{"compound": "La2GaAl2Pb", "space_group": "P-6m2", "system": "on the lattice of La2GaAl2Ge", "method": "optB88-vdW", "density of states within about 0.2 eV of the Fermi level [states/eV per atom]": 0.422}
{"compound": "Ni3CoFe", "space_group": "Cmcm", "method": "DFT-PBEsol", "density of states within about 0.2 eV of the Fermi level [states/eV per atom]": 0.913, "spin polarisation near the Fermi level [%]": -69.06, "largest spin moment on one atom [μB]": 2.731}
{"compound": "MgAu5Ag2", "space_group": "I4/mmm", "system": "-0.75% biaxial strain in the (100) plane", "method": "DFT-r2SCAN", "density of states within about 0.2 eV of the Fermi level [states/eV per atom]": 0.276, "energy relative to the unstrained cell [meV/atom]": 0.599, "mean in-plane stress, positive in tension [GPa]": -0.714}
{"compound": "Al3Zn3Zr2", "space_group": "Pmmm", "method": "DFT-PBEsol", "density of states within about 0.2 eV of the Fermi level [states/eV per atom]": 0.296}
{"compound": "AuTa", "space_group": "P4/mmm", "method": "DFT (LDA)", "density of states within about 0.2 eV of the Fermi level [states/eV per atom]": 0.715, "mean Fermi velocity [10⁵ m/s]": 6.067}
{"compound": "In3Rh2Ru", "space_group": "P4/mmm", "method": "optPBE-vdW", "density of states within about 0.2 eV of the Fermi level [states/eV per atom]": 0.383}
{"compound": "SiPd2", "space_group": "I4/mmm", "system": "+1.12% shear strain between [100] and [001]", "method": "WC", "density of states within about 0.2 eV of the Fermi level [states/eV per atom]": 0.354, "energy relative to the unstrained cell [meV/atom]": 0.396, "shear stress [GPa]": 0.824}
{"compound": "NbTa5", "space_group": "P-3m1", "system": "under uniaxial strain of -1.5% in the [0001] direction", "method": "DFT-PBEsol", "density of states within about 0.2 eV of the Fermi level [states/eV per atom]": 1.268, "energy relative to the unstrained cell [meV/atom]": 2.487, "uniaxial stress, positive in tension [GPa]": -3.058}
{"compound": "InCu2Ca", "space_group": "R-3m", "method": "DFT-r2SCAN", "density of states within about 0.2 eV of the Fermi level [states/eV per atom]": 0.390, "mean Fermi velocity [10⁵ m/s]": 7.975, "shear modulus (Hill average) [GPa]": 27.00, "Young's modulus (Hill average) [GPa]": 69.03, "elastic constant C11 [GPa]": 139.2, "elastic constant C12 [GPa]": 65.02}
{"compound": "MnCrVGe", "space_group": "F-43m", "system": "under uniaxial strain of -3.6% in the [110] direction", "method": "DFT-r2SCAN", "remark": "doubtful", "density of states within about 0.2 eV of the Fermi level [states/eV per atom]": 0.531, "mean Fermi velocity [10⁵ m/s]": 2.439, "spin polarisation near the Fermi level [%]": -98.66, "largest spin moment on one atom [μB]": 1.800, "energy relative to the unstrained cell [meV/atom]": 12.45, "uniaxial stress, positive in tension [GPa]": -8.906}
{"compound": "Ni7Ta", "space_group": "P-6m2", "method": "LDA (VWN)", "remark": "doubtful: the average over energy may be far from the value at the Fermi level itself, and can even change the other way", "density of states within about 0.2 eV of the Fermi level [states/eV per atom]": 1.380}
{"compound": "WNb2TaC4", "space_group": "R3m", "method": "DFT-HSE06", "density of states within about 0.2 eV of the Fermi level [states/eV per atom]": 0.287}
{"compound": "K2NiF4-type SRO214", "system": "at p = 10 GPa", "method": "DFT-r2SCAN", "density of states within about 0.2 eV of the Fermi level [states/eV per atom]": 0.443}
{"compound": "Al2CrZr3C2", "space_group": "P3m1", "method": "BEEF-vdW", "density of states within about 0.2 eV of the Fermi level [states/eV per atom]": 0.451, "spin polarisation near the Fermi level [%]": 18.95, "largest spin moment on one atom [μB]": 1.652}
{"compound": "Ni4Co", "space_group": "I4/m", "system": "[110]–[001] shear strain: +4.5%", "method": "DFT-HSE06", "density of states within about 0.2 eV of the Fermi level [states/eV per atom]": 0.279, "spin polarisation near the Fermi level [%]": -31.29, "largest spin moment on one atom [μB]": 2.139}
{"compound": "Pt5W", "space_group": "P4/mmm", "system": "at p = 8 GPa", "method": "DFT-PBEsol", "density of states within about 0.2 eV of the Fermi level [states/eV per atom]": 1.152}